Simulation summary

ωB97M-V without VV10//ωB97X-D3(BJ) run on gaseous Sn(OtBu)4, name: tetrakis(tert-butoxo)tin (remark: not checked against measurements) finished: rotationally averaged electronic polarisability in the static limit = 36.8 Å3
r²SCAN ΔSCF on r²SCAN+rVV10 geometries run on clean (0001) surface of ruthenium, surface Ru atom (bonded to H and 9 Ru, and to Si of the adsorbate; 0.1 Å above the adsorbate-free surface's top heavy atom; one of 4 alike) beside reacted Si2H6 (split into H2Si2 (on Ru) and 4 × H (on Ru)), coverage 0.99 per nm² (remark: its lab check passed, but had no case like this; other products may be lower) finished: binding energy Eb of the ruthenium 3d5/2 level with respect to the Fermi energy after calibration to one experimental line = 279.63 eV, Ru 3d5/2 relative binding energy (substrate line set to zero) = -0.37 eV, Ru 3d5/2 XPS shift due to initial-state effects, measured from the substrate's own peak = -0.37 eV, ΔBE_final(Ru 3d5/2) vs. substrate peak = 0.00 eV
r²SCAN on HSE06 geometries run on 4H-SiC [No. 186], defect pair of a C vacancy and F on the C site, 4H polytype, charge +2, spin 1/2, on the quasi-cubic site of C and the quasi-cubic site of C, about C1 symmetry, nucleus: Si with 2 C at 2.01 to 2.04 Å and 3 Si at 2.35 to 2.65 Å, 2.65 Å from the atom with the most spin (remark: the isotropic part lacks core polarization) finished: ²⁹Si a_iso = 82.7 MHz, anisotropic HF interaction constant b for ²⁹Si (defined by A∥ = a + 2b) = -9.78 MHz
ωB97X-D3(BJ) run on bimolecular gas-phase abstraction step H + BCl₃ → BCl₂ + HCl finished: d(H–Cl) of the new bond in the second product = 1.28 Å, H–Cl Mayer bond order in the second product (new bond) = 0.99
HSE06 ΔSCF on r²SCAN geometries run on amorphous In-Ga-Zn oxide (In:Ga:Zn = 1:1:4), Ga atom (with a share of the trapped electrons; neighbours O at 1.89, 1.97 and 2.01 Å; nearest metal Zn at 2.45 Å; 1.55 Å from the defect) at an O vacancy (charge 0; the missing O was bonded to 1 Ga and 3 Zn; nearest metals Zn at 1.5 Å, Ga at 1.6 Å, Zn at 2.2 Å, Zn at 2.6 Å and Zn at 2.8 Å) (remark: not checked against measurements; a learned potential made the glass; includes a lasting rearrangement of the glass) finished: Ga 2p XPS binding energy shift vs. the mean over Ga atoms in the defect-free film = -0.28 eV
HSE06 hybrid DFT run on corundum (Al₂O₃), Sb on the Al site, with the pure elements as reservoirs (remark: not checked against measurements) finished: E_form at the VBM (q = -4) = 38.13 eV
harmonic transition-state theory on RPBE//rev-vdW-DF2 run on reaction Ti(C6H6)2* → Ti(cyclo[CCHCHCHCHCH])(C6H6)* + H* on Al-terminated Al3Ti(110) (remark: the barrier may be too low, as DFT didn't follow the whole path) finished: 300 °C reverse rate constant per site at unit coverages, log10(k/s⁻¹) = 5.8, log10 of the reactive sticking probability at 300 °C = -12.9
r²SCAN+rVV10 run on free-standing (100) slab of tetragonal (P42/nmc) HfO₂ with 8 cation layers, indexed on a 3.6 × 3.6 × 5.2 Å cell, with 3 HF taken up on each face per 37 Å² cell (remark: not checked against measurements; it may have no barrier to the lower form; sensitive to the arrangement of H; only metastable; the k-mesh can miss a band edge) finished: χ (bulk CBM, two-surface average) = 2.65 eV
HSE06 hybrid DFT run on CuAu-I GaAlAs₂, Si on the Ga site, an ordered alloy, with the pure elements as reservoirs (remark: not checked against measurements) finished: ΔHf (EF = E_VBM + Eg/2) = 1.01 eV, preferred defect charge q with the electron chemical potential at mid-gap = 1 e, E_form at the VBM (q = +1) = 0.09 eV, E_form at the VBM (q = 0) = 1.83 eV
DD-r²SCAN run on hexagonal La₂O₃ [No. 164], defect pair of a La vacancy and F on the O site, in its lowest form at each charge (remark: not checked against measurements) finished: E(-2/-3) - E_VBM = 5.74 eV, pressure coefficient of the energy separation from the VBM up to the (-2/-3) level = 10 meV/GPa, pressure coefficient of the (-2/-3) transition level relative to the conduction band, as depth below the CBM = -7 meV/GPa
r2SCAN meta-GGA run on GaAs (F-43m) with C replacing 3.7% of the As atoms (8.1×10²⁰ cm⁻³), periodic array of neutral dopants, at the undoped r2SCAN lattice, no spin-orbit coupling (remark: not checked against measurements) finished: L-valley offset from the conduction band edge in the undoped material = 0.410 eV, doping-induced shift of the L valley relative to the conduction band edge = 0.171 eV
optB88-vdW//rev-vdW-DF2 run on CH3OH adsorbed on Ir(211) precovered with 1.6 hfac per nm², 1.82 nm² cell, hfac: hexafluoroacetylacetonate (remark: the same calculation in rev-vdW-DF2 missed its lab check on clean surfaces) finished: energy of adsorption (negative = exothermic) = -1.33 eV
GGA-PBEsol run on monoclinic (P21/c) Hf0.5Zr0.5O2 with Ge on 6.25% of the cation sites, clamped to the polar phase's (111) plane at +3% biaxial strain, in its own lowest orientation, one quasi-random Hf15Zr15Ge2O64 cell (remark: not checked against measurements) finished: tr(ε^S)/3 (static, relative) = 21.0, out-of-plane static dielectric constant (constant strain, long axis ~55° and twofold axis ~55° from the film normal, normal inside the obtuse angle) = 20.7, average ion-clamped dielectric constant ε∞ = 5.24, lowest principal static dielectric constant at constant strain = 17.0, intermediate principal static dielectric constant at constant strain = 21.8, maximum principal value of the clamped static dielectric tensor (constant strain) = 24.2
DFT-LDA run on calcium- and silicon-codoped wurtzite Al₀.₇₅Sc₀.₂₅N, with 2.08% and 2.08% of cation sites occupied, respectively, stress-free, one quasi-random Al34Sc12SiCaN48 cell (remark: the same calculation in HSE06 missed its lab check) finished: calculated band-gap energy (counting any defect levels) = 3.33 eV
HSE06 on r²SCAN geometries run on Zn-site-doped ZnO (P63mc, [Hf]/([Hf]+[Zn]) = 6.25%, N_Hf = 2.6×10²¹ cm⁻³), periodic array of neutral dopants, at the undoped r2SCAN lattice, no spin-orbit coupling (remark: not checked against measurements) finished: Ev(doped) − Ev(undoped) for the lowest sublevel of the split edge = -0.643 eV, spectral weight of the lowest sublevel of the split valence band edge = 9 %, doping-induced shift of the second-lowest sublevel of the split valence band edge = 0.004 eV, share of the valence-band-edge spectral weight in the second-lowest split level = 68 %
LAK on r²SCAN geometries run on SiGe (F-43m) with Sn replacing 3.7% of the Ge atoms (8.7×10²⁰ cm⁻³), ordered alloy, periodic array of neutral dopants, at the undoped r2SCAN lattice, no spin-orbit coupling (remark: not checked against measurements) finished: host-band free-carrier density normalised to the dopant density = 0.00
LAK on r²SCAN geometries run on amorphous phase of In-Ga-Zn-O with 1:3:2 cation stoichiometry, O atom (bonded to 1 In and 3 Zn; 2.78 Å from the defect) at interstitial H (charge +1; as a hydroxyl; nearest metals Zn at 2.4 Å, Zn at 2.5 Å, Ga at 2.6 Å, Zn at 2.7 Å and In at 2.7 Å) (remark: such values missed their lab check; a learned potential made the glass) finished: ¹⁷O C_Q = -1.18 MHz
optB88-vdW//rev-vdW-DF2 run on CH₃C(O)CC(CH₃)O* → CH₃CCC(CH₃)O* + O* step on ruthenium/silicon-terminated CsCl-type RuSi(110) (remark: the same calculation in rev-vdW-DF2 missed its lab check) finished: intrinsic activation energy of the surface step, from the adsorbed reactant = 1.18 eV
optB88-vdW//rev-vdW-DF2 run on CH₃CC on Co/Si-terminated CoSi(100) (remark: the same calculation in rev-vdW-DF2 missed its lab check) finished: formation energy (reference species: CH₄(g), H₂(g)) = 3.48 eV
DD-PBE0 on HSE06 geometries run on diamond cubic Si [Fd-3m], Ni on Si's site, charge -2, spin 1, about C3v symmetry, nucleus: Si with 4 Si at 2.36 Å, 5.9 Å from the atom with the most spin, mean of 6 alike (remark: the isotropic part lacks core polarization) finished: ²⁹Si a_iso = -13.7 MHz, anisotropic HF interaction constant b for ²⁹Si (defined by A∥ = a + 2b) = -1.65 MHz
r²SCAN+rVV10 run on a-SiO₂ terminated by OH at an areal density of 4.1 nm⁻², band of the Hf-N stretch of N bonded to two C and Hf (mixed with the rock of CH3 bonded to C; skeletal bend at N bonded to two C and Hf; the highest in wavenumber of 3 such; one mode per cell) at the reacting site after the step O-H* + Hf(NEtMe)4 → O-Hf(NEtMe)3* + HNEtMe, 1.5 nm² cell (remark: not checked against measurements; one small patch, and a learned potential made the glass; the product may have lower forms) finished: IR intensity per cell with the field normal to the surface = 3.4 km/mol
harmonic transition-state theory on rev-vdW-DF2 run on the reaction CCCHCH(O)O* → CHCC* + HCOO* on W(110) (remark: this method missed its lab check on barriers) finished: log10 of the forward rate constant in s⁻¹ at 200 °C = 0.9, log10 of the forward rate constant in s⁻¹ at 300 °C = 3.2, log10 of the forward rate constant in s⁻¹ at 400 °C = 4.8, 300 °C reverse rate constant per site at unit coverages, log10(k/s⁻¹) = 3.2
unimolecular rate theory on r²SCAN-D4//PBE0-D3(BJ) run on gaseous PtCl2(CO)2, 10 Pa in 100 Pa of N2 (remark: the same calculation in ωB97M-V missed its lab check on main-group rates) finished: log k upper limit (base 10, k in s⁻¹) for total one-step unimolecular decomposition at 100 °C = -8.7, log k upper limit (base 10, k in s⁻¹) for total one-step unimolecular decomposition at 200 °C = -3.8, log k upper limit (base 10, k in s⁻¹) for total one-step unimolecular decomposition at 300 °C = -0.8, log k upper limit (base 10, k in s⁻¹) for total one-step unimolecular decomposition at 400 °C = 1.1, temperature for an upper-limit total one-step unimolecular decomposition rate of 0.01 s⁻¹ = 255 °C
DFT-LDA run on wurtzite GaN alloyed with Sc at 41.7% of cation sites, where Sc-containing and Sc-free basal cation planes alternate, stress-free, Ga28Sc20N48 cell, uniform polarization reversal through the layered hexagonal structure finished: Ps = ΔP/2 along the c axis = 115.1 μC cm⁻²
B2GP-PLYP-D3(BJ)//ωB97X-D3(BJ) run on the gas-phase dissociative electron attachment e⁻ + n-C3F7I → CF2ICF2⁻ (as loosely held pieces) + CF3, parent molecule: heptafluoro-1-iodopropane (remark: not checked against measurements) finished: thermochemical onset at 0 K = 0.66 eV
r²SCAN+rVV10 run on bare Pt(111), tetrakis(dimethylamido)hafnium adsorbed on a full inhibitor layer of aniline (bound by aniline → aniline*; 1.8 per nm²), less one molecule per cell,, 1.67 nm² cell finished: shortest distance from the molecule's N to the surface's Pt = 2.10 Å, shortest distance from the molecule's Hf to the surface's Pt = 2.74 Å, Δz of the precursor's Hf from the undisturbed layer's top heavy atom, positive above it = -0.4 Å, net QTAIM (Bader) charge of the adsorbed species = 0.45 e
r2SCAN meta-GGA run on cubic CdTe [No. 216], in shear on (111) along [11-2], other stresses relaxed finished: shear stress based on instantaneous area at a shear strain γ of 56% = 1.92 GPa
scalar-relativistic CCSD(T) run on isolated neutral Se–Rb atom pair, lowest electronic state found, head-on collision, by centre-of-mass energy (remark: not checked against measurements) finished: closest-approach distance at 1000 eV = 0.619 Å, closest-approach distance at 3000 eV = 0.4347 Å
rev-vdW-DF2//r²SCAN+rVV10 run on Cu₂O(100) surface bearing 5.6 bridging OH groups per nm², representing the native oxide of copper, reaction O-H* + HfCl4 → O-HfCl3* + HCl at a full inhibitor layer of (dimethylamino)trimethylsilane (bound by SiMe3(NMe2) + H* → SiC3H9* + C2H7N; 2.8 per nm²), less one molecule per cell,, 1.43 nm² cell (remark: not checked against measurements) finished: apparent barrier (transition state vs. separated reactants) = -0.26 eV, ETS − EIS, with the adsorbed state as initial state (IS) = 1.07 eV, change in transition-state energy due to the inhibitor (inhibited − uninhibited, most favorable site on each) = 0.26 eV, reaction energy from the separated reactants to the adsorbed products = -0.38 eV, energy of the separated products relative to the separated reactants = -0.29 eV
optB88-vdW//r²SCAN+rVV10 run on amorphous Si₃N₄ with surface densities of 4.3 NH₂ and 4.3 NH per nm², reaction N-[C2H6ClSi]* + HfCl4 → N-HfCl3* + [C2H6ClSi]Cl at a full inhibitor layer of dichlorodimethylsilane (bound by SiMe2Cl2 + H* → SiC2H6Cl* + HCl; 2.6 per nm²), less one molecule per cell,, 1.16 nm² cell (remark: not checked against measurements; an unconfirmed saddle; its edge-sharing tetrahedra may be unusually reactive; one patch of a glass that a learned potential made; the slab has a lower form) finished: apparent barrier (transition state vs. separated reactants) = 1.80 eV, ETS − EIS, with the adsorbed state as initial state (IS) = 3.43 eV
r²SCAN + Boltzmann transport run on Al-terminated θ-CuAl2(110) roughened by 0.5 monolayer of its own atoms on random lattice sites, mean of 2 samples, cut with its top layer 1.35 Å above the next (Al) layer, termination variant 1, 163 Å² surface cell (remark: this method missed its lab check on pure metals) finished: 1 − p, with p the Fuchs specularity parameter (0 for specular reflection) = 0.907, surface-scattering contribution to the resistivity–thickness product per surface, thick-film limit, averaged over current directions = 11.88 μΩ cm nm, excess resistivity × film thickness per surface, thick-film limit, for current flow along [001] = 11.11 μΩ cm nm, excess resistivity × film thickness per surface, thick-film limit, for current flow along [1-10] = 12.64 μΩ cm nm
LAK run on tetragonal Nb₅Se₄ [No. 87], r2SCAN structure finished: mean Fermi velocity vF = 4.22 ×10⁵ m/s